Hf2FePdSb2 (hafnium iron palladium antimonide) in I-42d, no. 122; r2SCAN meta-GGA (remark: signs depend on the cell's orientation); piezoelectric matrix element e14 (stress-charge form): 0.33 C/m²; piezoelectric matrix element e36 (stress-charge form): 0.58 C/m²
As4 Ga2 Mg1 Si1 in I-42m, no. 121; r2SCAN meta-GGA (remark: signs depend on the cell's orientation); clamped-ion electro-optic coefficient r63: 3.68 pm/V; clamped-ion electro-optic coefficient r41: 3.56 pm/V
Ba3SrSn4O12 (barium strontium tin oxide) in Pmmm, no. 47; r2SCAN meta-GGA (remark: has imaginary modes); softest phonon mode frequency (negative if unstable): -86 1/cm; maximum phonon wavenumber: 782 1/cm
Ti7TaN8 (titanium tantalum nitride) in Fm-3m, no. 225; r2SCAN meta-GGA; median phonon energy weighted by contribution to the resistivity at 77 K: 21 meV